Calculated properties

We ran GGA-PBEsol on a CoPt2Ni(110) slab (No. 47) (8.6 Å thin film) and found that its net moment is 0.86 μB per atom. We ran r²SCAN on PdNiSi2 (Pmm2) and found that its lattice constant a is 3.223 Å, its lattice constant b is 3.259 Å, its lattice constant c is 4.887 Å, its density is 7.157 g/cm³, its mean distance to the nearest neighbour is 2.354 Å and its shortest distance between two atoms is 2.295 Å. When a Co2AlSi2(0001) slab (No. 164) (4.6 Å thin film) is calculated with GGA-PBEsol (remark: doubtful), the density of states within about 0.2 eV of the Fermi level is 0.317 states/eV per atom. When an oxygen atom occupying a nitrogen lattice site (site 4 of 4) in GeSi2N4 (No. 9) (site fraction 1/16) is calculated with GGA-PBEsol, the lattice constant a is 6.547 Å, the lattice constant b is 9.388 Å, the lattice constant c is 5.699 Å, the mean distance from the doped site to its 3 nearest neighbours is 1.861 Å and the change in volume per atom is 1.199 %. When an ordered Sn0.5Ge0.5O2(100) slab (No. 119) (3.9 Å thin film) is calculated with GGA-PBEsol, the calculated band gap is 2.23 eV. We ran r2SCAN+D4 on a free-standing 2D crystal of ordered Sb2S1.5Se1.5 (No. 26) (2 layers thick) (remark: doubtful) and found that its electron affinity is 4.20 eV. We ran HSE06@PBE on a ferroelectric orthorhombic zirconium(IV) oxide(100) slab (10.5 Å thin film) and found that its ionization potential is 8.54 eV. We ran GGA-PBEsol on a neutral vacant gallium site (site 3 of 4) in InGa4AlP6 (No. 1) (24-atom supercell, elemental reference states) (remark: doubtful) and found that its defect formation energy is 4.22 eV. When P substituting for Si (site 2 of 4) in TiSi4C5 (R3m) (1 in 16) is calculated with r²SCAN, the substitution energy is 1.07 eV. When a free-standing 2D crystal of ZrSnN2Cl2 (No. 12) (2 layers thick) is calculated with HSE06@PBE, the electron affinity is 5.26 eV. When a Si3Ge2Sn(11-20) slab (No. 156) (hydrogen-terminated film, 8.1 Å thick) is calculated with GGA-PBEsol, the electron affinity is 3.45 eV. We ran vdW-DF-cx on ScInGa2O6 (No. 146) and found that its volume is 11.2 Å³ per atom.